{"compound": "yttrium antimonide Y₅Sb₄", "space_group": "P6₃/mcm, #193", "method": "r2SCAN+rVV10", "electronic density of states at the Fermi level N(EF) [per eV per atom]": 0.72}
{"compound": "Ba-Sr-Zn compound Ba₂SrZn₂", "space_group": "P4/mbm, #127", "method": "DFT-r2SCAN", "Ba 5p PDOS per atom integrated over occupied states": 6.0, "barium 5p band centre (filled states only, Fermi level at zero) [eV]": -14.22, "Zn 3d PDOS per atom integrated over occupied states": 10, "zinc 3d band centre (filled states only, Fermi level at zero) [eV]": -7.22}
{"compound": "La2Au5Sn3", "space_group": "C2/c", "method": "DFT-r2SCAN", "La 5d PDOS per atom integrated over occupied states": 2.1, "lanthanum 5d band centre (filled states only, Fermi level at zero) [eV]": -2.35, "La 4f PDOS per atom integrated over occupied states": 0.2, "lanthanum 4f band centre (filled states only, Fermi level at zero) [eV]": -1.82, "Au 5d PDOS per atom integrated over occupied states": 9.6, "gold 5d band centre (filled states only, Fermi level at zero) [eV]": -4.88}
{"compound": "SnCdSbAs", "space_group": "I2₁2₁2₁, #24", "method": "r2SCAN+rVV10", "average volume of cadmium atoms by Bader partitioning [Å^3]": 24.9, "average volume of tin atoms by Bader partitioning [Å^3]": 27.9, "average volume of antimony atoms by Bader partitioning [Å^3]": 38.8, "average volume of arsenic atoms by Bader partitioning [Å^3]": 32.6}